First-principles data

formula  case  method  remark  harmonic wavenumber (intensity-weighted mean) [cm-1]
α-cristobalite SiO<sub>2</sub>(101) slab bearing 4.9 single silanols (≡Si-OH) per square nanometer of surface  band of the rock of CH3 bonded to Ga (mixed with the motion of the slab's own bonds; 4 modes per cell) at the reacting site after the step O-SiMe3* + GaMe3 → O-GaMe2* + SiMe4 (earlier: SiMe3(NMe2) binds at O-H and loses NMe2 as HNMe2), 1.6 nm² supercell  PBEsol  such values missed their lab check in r2SCAN+rVV10; the product may have lower forms; less sure, as it couples to atoms that were held  718